First-principles data

Task: estimate the PBEsol ΔSCF on r²SCAN+rVV10 geometries result for a surface Ti atom (bonded to 5 N, and to N of the adsorbate; level with the adsorbate-free surface's top heavy atom; one of 2 alike) beside the adsorbed product of the step N2H4 → NHNH2* + H* (N2H4 dissociates at a bond to H) on TiN(100) (clean surface) (adsorbed at a surface density of 0.86 × 10¹⁴ per cm²) (remark: its lab check passed, but had no case like this; the program warned about the relaxation's electronic state; its calibration, in a metal, may not carry over; the product may have lower forms).
Answer: Ti 2p3/2 binding energy (referenced to the Fermi level, calibrated to one measured line) 454.97 eV

Q: What does r²SCAN ΔSCF give for a Ti atom (bonded to 5 N at 1.98 to 2.47 Å, 1 O at 2.02 Å and 1 F at 2.05 Å; bonded to the added F; 0.3 Å outside the electrode's outer plane) at interstitial F (2.1 Å into the monoclinic ZrO2(010) from the electrode's outer plane) in a stack of TiN(001)/m-ZrO₂(010)/TiN(001) (+5.5 O/nm²) (remark: atoms' shifts narrowly missed their lab check; one small model of the interface; includes a wider rearrangement of the stack)?
A: The Ti 2p3/2 BE (vs. E_F, calibrated to one measured line) is 456.24 eV and the Ti 2p core-level shift relative to the mean binding energy inside the defect-free electrode is 1.19 eV.

Task: estimate the LAK ΔSCF on r²SCAN geometries result for a Ti atom (bonded to 3 N at 2.04 to 2.10 Å and 2 O at 2.12 to 2.19 Å; 3.8 Å from the defect's centre; in the electrode's outer plane that the polarization points towards) at Cl on O's site (1.6 Å into the orthorhombic Hf0.5Zr0.5O2 from the electrode's outer plane that the polarization points towards) in a stack of TiN(111)/o-Hf₀.₅Zr₀.₅O₂/TiN(111) capacitor (remark: atoms' shifts narrowly missed their lab check; one small model of the interface; includes a wider rearrangement of the stack; atoms move off their sites; the stack's own moments are left out).
Answer: Ti 2p3/2 BE (vs. E_F, calibrated to one measured line) 454.71 eV and Ti 2p core-level shift relative to the mean binding energy inside the defect-free electrode -0.27 eV

Q: What does RPBE ΔSCF on r²SCAN+rVV10 geometries give for a surface Ti atom (bonded to 9 Ti, and to F, O and 2 C of the adsorbate; 0.1 Å above the adsorbate-free surface's top heavy atom) beside reacted hexafluoroacetylacetone (enol) (split into C5HF4O2 (on Ti), 2 × F (on Ti) and H (on Ti)) on adsorbate-free Ti (0001) facet (adsorbed at a surface density of 0.84 × 10¹⁴ per cm²) (remark: its lab check passed, but had no case like this; other products may be lower)?
A: The Ti 2p3/2 binding energy (referenced to the Fermi level, calibrated to one measured line) is 454.02 eV and the Ti 2p3/2 binding energy shift relative to the substrate peak is 0.28 eV.